Re on Ta's site in amorphous Ru50Ta50, mean over sites by r2SCAN (remark: not checked against measurements; a learned potential made the glass; only 1 site gave a value; sites were chosen for an easy hop of the host's atom) -> binding energy of the solute–V_Ta pair at neighbouring sites (positive = bound) -0.04 eV
Mo_Ta in a-TaN, mean value over the sites sampled by PBEsol on r2SCAN geometries (remark: not checked against measurements; a learned potential made the glass; some hops don't start from their lowest state; some hops differ from the host atom's; sites were chosen for an easy hop of the host's atom) -> binding energy of the solute–V_Ta pair at neighbouring sites (positive = bound) -0.25 eV
P_Ta in a-Ta4N5, mean value over the sites sampled by RPBE on r2SCAN geometries (remark: not checked against measurements; a learned potential made the glass; some hops differ from the host atom's; only 2 sites gave a value; sites were chosen for an easy hop of the host's atom) -> binding energy of the solute–V_Ta pair at neighbouring sites (positive = bound) 0.52 eV, activation energy of the vacancy hop relative to that of Ta itself (difference in barriers minus vacancy binding) -0.54 eV
Ag_Ta in a-Cu50Ta50, mean value over the sites sampled by r2SCAN (remark: not checked against measurements; a learned potential made the glass; only 2 sites gave a value; sites were chosen for an easy hop of the host's atom) -> binding energy of the solute–V_Ta pair at neighbouring sites (positive = bound) 0.17 eV, vacancy exchange barrier with a neighboring Ta vacancy 0.30 eV